Q: What does DFT-HSE06 give for B_Si–Mg_Si in β-silicon nitride (charge -2, spin 1/2, about Cs symmetry, nucleus: B with 4 N at 1.56 to 1.63 Å, part of the defect, 1.56 Å from the atom with the most spin) (remark: in a test radical the isotropic part was over 25% off the all-electron value)?
A: The principal ¹¹B hyperfine value (smallest in size) is -16.4 MHz, the principal ¹¹B hyperfine value (middle in size) is -23.4 MHz, the principal ¹¹B hyperfine value (largest in size) is -24.7 MHz and the core-polarization part of the isotropic ¹¹B hyperfine coupling is 2.32 MHz.

Task: estimate the r²SCAN+rVV10 result for the ligand transfer F* + AlCl(CH3)2 → Cl* + AlF(CH3)2, which hands Cl to a top Zn atom (originally bonded to 5 F; already with 1 Cl in place of as many F) on ZnF2 (110) surface (lateral cell area of 1.65 nm²) (remark: not checked against measurements; other bonds change too; the product has a lower form).
Answer: reaction energy (from the separated reactants to the separated products) 0.42 eV and desorption energy of the gaseous product 2.34 eV

Q: What does DFT-r2SCAN give for an extra Mg atom in amorphous Pd80Si20 (relaxed from the largest voids, mean over sites) (remark: not checked against measurements; a learned potential made the glass)?
A: The solution energy (against bulk Mg) is -0.93 eV.

Task: estimate the r²SCAN+rVV10 result for a C atom (in C6H20AlN3; bonded to 3 H and N; C-N 1.45 Å) of reacted Al(NMe2)3 (turned into C6H20AlN3 (with H2 from the slab, on O)) on SiO2(0001) (α-quartz, 9.7 geminal silanols/nm²) (0.70 nm⁻² coverage) (remark: other products may be lower).
Answer: shortest bond length C-H 1.09 Å, longest bond length C-H 1.10 Å and height above the adsorbate-free surface's top heavy atom 2.2 Å

Q: What does DFT-r2SCAN give for an O atom (bonded to 1 In and 2 Ga; 3.61 Å from the defect) at interstitial H (charge +1; as a hydroxyl; nearest metals Ga at 2.4 Å, Ga at 2.8 Å, Ga at 2.8 Å, Zn at 2.8 Å and Ga at 2.9 Å) in a-InGaZnO (In:Ga:Zn = 1:2:1) (remark: such values missed their lab check; a learned potential made the glass; includes a lasting rearrangement of the glass)?
A: The quadrupole coupling C_Q of ¹⁷O is 5.81 MHz and the field-gradient asymmetry η is 0.52.

Q: What does ωB97M-V//r²SCAN+rVV10 give for the reaction Hf* + 4 F* + CH3OH(g) → HfF3(OCH3)(g) + HF(g) at the added Hf atom (originally bonded to 6 F) on HfF4(100) with one added HfF4 unit (1.52 nm² cell) (remark: r2SCAN+rVV10 missed its lab check on which materials etch)?
A: The overall reaction energy per atom removed is 2.50 eV.

Task: estimate the DFT-PBEsol result for the band of the Al-O stretch of OH bonded to Al (5 modes per cell) on hydroxyl-covered α-Al2O3(1-102) with terminal OH at 4.1/nm² and bridge-bonded OH at 4.1/nm² (lateral cell size 1.2 nm²) (remark: not checked against measurements; rough, from few k-points).
Answer: infrared intensity (per cell, summed over both in-plane directions) 720 km/mol

Q: What does rev-vdW-DF2 give for the reaction Al(N(CH3)2)(Cp)* → Al(N(CH3)2)* + (Cp)* on Al/Cu-terminated θ-CuAl2(101) (remark: this method puts whole depositions too far uphill)?
A: The reaction energy (each species adsorbed separately) is 0.17 eV.

Task: estimate the HSE06-D3(BJ)//r²SCAN+rVV10 result for the reaction O-H* + Mn(EtCp)2 → O-Mn(EtCp)* + EtCpH (first ligand exchange) on hydroxylated monoclinic HfO2(-111) surface with terminal and bridging OH densities of 2.3 and 2.3 nm⁻², respectively (1.31 nm² slab cell) (remark: r2SCAN+rVV10 missed its lab check on barriers; a lower path may exist).
Answer: overall barrier (largest rise from any state to a later one, desorption included) 0.67 eV

Task: estimate the LAK on r²SCAN geometries result for an O atom (bonded to 3 Ga; 3.58 Å from the defect) at interstitial H (charge +1; as a hydroxyl; nearest metals Ga at 2.5 Å, Ga at 2.6 Å, Ga at 2.6 Å, Ga at 2.7 Å and Ga at 3.3 Å) in a-Ga-Zn-O (cation ratio Ga:Zn = 5:1) (remark: such values missed their lab check; a learned potential made the glass; includes a lasting rearrangement of the glass).
Answer: quadrupole coupling C_Q of ¹⁷O 4.43 MHz

Q: What does r²SCAN ΔSCF on r²SCAN+rVV10 geometries give for a C atom (bonded to H and 2 C; one of 2 alike) of intact adsorbed MgCp2 on bare Ge(100), with buckled dimers (p(2×2)) (coverage 0.78 per nm²) (remark: not checked against measurements; partly dissociated, with a bond stretched by over 18%)?
A: The initial-state part of the C 1s shift (relative to C bonded to H, 2 C and Mg in gaseous MgCp2) is 1.10 eV.

Task: estimate the DFT-r2SCAN result for an extra Na atom in amorphous Ni55W45 (relaxed from the largest voids, mean over sites) (remark: a learned potential made the glass).
Answer: Bader charge of Na (at the easiest hop's saddle) 0.73 e, Bader volume of Na (at the easiest hop's saddle) 6.5 Å³, magnetic moment of Na (at the easiest hop's saddle) 0 μB and distance from Na to its nearest atom (at the easiest hop's saddle) 2.36 Å